DFT results

Ni5Ge [Cmme], spins alternating (110) planes by PBEsol => DOS within ~0.4 eV of EF 1.425 states/eV per atom, maximum spin magnetic moment on a single atom 0.000 μB, total energy relative to the FM-initialised calculation 0.24 meV per Ni atom
Co2Fe3Mn6Ni [Cm], Cm ordered phase, 33% dissimilar pairs by HSEsol => DOS within ~0.4 eV of EF 0.824 states/eV per atom
Se8Sn3W [P2/m] by v2-sregTM => DOS within ~0.4 eV of EF 0.269 states/eV per atom
C14 Co2Ta [P6_3/mmc] by LDA => DOS within ~0.4 eV of EF 1.428 states/eV per atom
MoS7Sn3Te [P3m1] by optB88-vdW => DOS within ~0.4 eV of EF 0.417 states/eV per atom
IrLaSi [P2_13] by HSE06 => DOS within ~0.4 eV of EF 0.265 states/eV per atom
MnSe [P6_3/mmc], ↑↑↓↓ spin order by LDA => DOS within ~0.4 eV of EF 0.974 states/eV per atom, maximum spin magnetic moment on a single atom 2.816 μB, energy difference ΔE with respect to the FM-initialised solution -27.71 meV per Mn atom
Mo2InGaO8 [Imm2], at 7.5 GPa by r²SCAN => DOS within ~0.4 eV of EF 0.235 states/eV per atom, DOS spin polarization near EF 78.41 %, maximum spin magnetic moment on a single atom 1.217 μB
Ag9Au2Mn [P4/mmm] by revTPSS => DOS within ~0.4 eV of EF 0.336 states/eV per atom, DOS spin polarization near EF -25.42 %, maximum spin magnetic moment on a single atom 4.098 μB
C4H12AuN2O6 [C2/c], at the lattice parameters of C4H12CuN2O6 by TM => DOS within ~0.4 eV of EF 0.111 states/eV per atom
VSnS3Se [P3m1] by rVV10 => DOS within ~0.4 eV of EF 0.532 states/eV per atom, DOS spin polarization near EF 2.62 %, maximum spin magnetic moment on a single atom 1.079 μB
Fe3Ir2Ni6Pd [Pmm2] by PBEsol => DOS within ~0.4 eV of EF 1.037 states/eV per atom, DOS spin polarization near EF -27.83 %, maximum spin magnetic moment on a single atom 2.966 μB
Se6SnTa3Te2 [P3m1], at p = 4.5 GPa by r2SCAN+rVV10 => DOS within ~0.4 eV of EF 0.509 states/eV per atom
ZrSnPt3Se10 [P3m1], -0.8% biaxial strain in the (0001) plane by GFN1-xTB (tight binding) (remark: doubtful: it relaxed to a cell whose proportions differ from the given one's by over 8%) => DOS within ~0.4 eV of EF 0.556 states/eV per atom, energy relative to the unstrained structure 0.911 meV/atom, mean in-plane stress σ∥ (positive = tensile) -0.748 GPa
ordered Ta0.25Nb0.75W0.5Mo1.5 [Immm], at p = 3 GPa by PBEsol => DOS within ~0.4 eV of EF 0.503 states/eV per atom
Te8W5 [C2/m], uniaxial strain ε = -0.75% along [001] by optB88-vdW => DOS within ~0.4 eV of EF 0.574 states/eV per atom
Hf4TaNbSe6Te6 [P1] by vdW-DF => DOS within ~0.4 eV of EF 0.442 states/eV per atom
Co2MnPt9 [P4/mmm] by r²SCAN => DOS within ~0.4 eV of EF 0.746 states/eV per atom, DOS spin polarization near EF -8.70 %, isotropic shear modulus μ (Hill approximation) 95.59 GPa, Hill-averaged Young's modulus 253.0 GPa, elastic tensor component C11 331.9 GPa, elastic tensor component C12 197.6 GPa
Nb7Ta4 [P-1], (001) biaxial strain, ε = -0.5% by r²SCAN => DOS within ~0.4 eV of EF 1.355 states/eV per atom, energy relative to the unstrained structure 0.499 meV/atom, mean in-plane stress σ∥ (positive = tensile) -0.895 GPa
TiNi3Si2 [C2/m] by r²SCAN => DOS within ~0.4 eV of EF 0.612 states/eV per atom
ordered Sn1.25Si0.75Pb [P3m1], at p = 2 GPa by r²SCAN => DOS within ~0.4 eV of EF 0.184 states/eV per atom
Hf2Se10SnV2 [P-3m1] by LDA => DOS within ~0.4 eV of EF 0.461 states/eV per atom, DOS spin polarization near EF 58.41 %, maximum spin magnetic moment on a single atom 1.203 μB
AgLaSrZn [Pm] by MS-B86bl => DOS within ~0.4 eV of EF 0.912 states/eV per atom
Hf3NbO8 [Cmmm] by HSE12s (remark: doubtful: a missing or small moment may come from starting with too little spin, or none) => DOS within ~0.4 eV of EF 0.234 states/eV per atom
AuPb3Pd12 [P4/mmm] by vdW-DF-cx => DOS within ~0.4 eV of EF 0.740 states/eV per atom
CuMn2O4 [Fd-3m], spins up-up-down-down by AM05 => DOS within ~0.4 eV of EF 0.644 states/eV per atom, maximum spin magnetic moment on a single atom 2.382 μB, energy difference ΔE with respect to the FM-initialised solution 96.68 meV per Mn atom
Os3O6Br5Cl [Fmm2] by LDA => DOS within ~0.4 eV of EF 0.680 states/eV per atom
C6Ta3Ti2W [P-3m1], +1% uniaxial deformation along [11-20], cell otherwise fixed by r²SCAN => DOS within ~0.4 eV of EF 0.320 states/eV per atom, energy relative to the unstrained structure 1.969 meV/atom, σ (uniaxial, tension positive) 5.742 GPa
Co2Mo4NiPt [Pmm2] by PBEsol => DOS within ~0.4 eV of EF 0.817 states/eV per atom, isotropic shear modulus μ (Hill approximation) 126.3 GPa, Hill-averaged Young's modulus 330.1 GPa, Hill-averaged Poisson ratio 0.306, longitudinal acoustic velocity (polycrystalline average) 6.173 km s⁻¹, speed of sound (shear waves, polycrystal) 3.261 km s⁻¹
PdSnZr6 [P3] by HSEsol => DOS within ~0.4 eV of EF 0.727 states/eV per atom
Ge6Mg [Cmcm], at the lattice parameters of NaGe6 by PBEsol => DOS within ~0.4 eV of EF 0.322 states/eV per atom
bilayer nickelate La3Ni2O6, (001) biaxial strain, ε = -2.4% by PBEsol => DOS within ~0.4 eV of EF 0.335 states/eV per atom, energy relative to the unstrained structure 17.92 meV/atom, mean in-plane stress σ∥ (positive = tensile) -9.133 GPa